Crystal	Space group	Method	Total magnetic moment per atom [μB/atom]
BaFe2Sb4O14	C2/c	rev-vdW-DF2	0.38
RuPt4Ni3	I4/mmm	r2SCAN+SOC	0.60
Ti4MnSe8	R-3m	vdW-DF-cx	0.36
Pu3Ga	P4mm	hybrid DFT (HSE06)	0.00